{"compound": "NaSi2N3", "space_group": "Cmc21", "system": "neutral Vac_N", "method": "r2SCAN meta-GGA", "change of the net moment by a vacancy [μB]": 1}
{"compound": "Nb3N", "space_group": "Pnma", "system": "(100) surface", "method": "DFT-LDA", "work function [eV]": 3.95}
{"compound": "Gd3SnO", "space_group": "Pm-3m", "method": "r2SCAN meta-GGA", "energy of formation [eV per atom]": -1.59}
{"compound": "Zr3O3N2", "space_group": "Cmcm", "system": "P_i", "method": "the study of a defect (r2SCAN, against HSE06's band edges)", "defect's formation energy in mid-gap, under the growth that favours it [eV]": 2.17, "interstitial's formation energy in mid-gap, from its element [eV]": 1.96}
{"compound": "SrMg6Sn2", "space_group": "P4/mmm", "system": "(112) surface", "method": "r2SCAN meta-GGA", "adsorption energy of whole H2 in r2SCAN [eV]": -0.11}
{"compound": "spinel CuRh2S4", "space_group": "Fd-3m", "experimental value": "density = 5.48 g/cm³ (cuprorhodisite)", "method": "r2SCAN+rVV10", "density [g/cm³]": 5.67, "energy above competing phases [meV/atom]": -36, "cohesive energy [eV/atom]": 4.59, "states at Fermi level [per eV per atom]": 0.74}
{"compound": "AcNbO4 (001) surface", "space_group": "I41/a", "method": "r2SCAN meta-GGA", "semilocal electron affinity [eV]": 2.16, "semilocal ionisation energy [eV]": 7.12}
{"compound": "Ga10Si2O19", "space_group": "Cmc21", "method": "HSE06 hybrid DFT", "computed band gap [eV]": 4.11}